Simulation summary

When the N vacancy neighboring substitutional B on the Al site (VN–BAl) in 2H-AlN (charge 0, spin 1/2, about Cs symmetry, nucleus: Al with 4 N at 1.88 to 1.91 Å, 2.87 Å from the atom with the most spin, mean of 2 alike, the higher in isotropic coupling's size of 2 such) is calculated with DD-PBE0 on HSE06 geometries, the quadrupole coupling eQVzz/h of ²⁷Al is 1.75 MHz and the net spin on the atom (in its Voronoi cell) is 0.017 electrons.